Computed values

tetragonal CeLiPO (P4/nmm, no. 129) by r2SCAN shifted to the HSE06 gap => ordinary refractive index at 589 nm 2.07, refractive index along the c axis at 589 nm 2.32
triclinic V<sub>3</sub>MgY<sub>4</sub>O<sub>12</sub> (P-1, no. 2) by r2SCAN+U => mean Y Bader volume 12.1 Å3, mean Mg Bader volume 4.4 Å3, mean V Bader volume 7.4 Å3, mean O Bader volume 12.4 Å3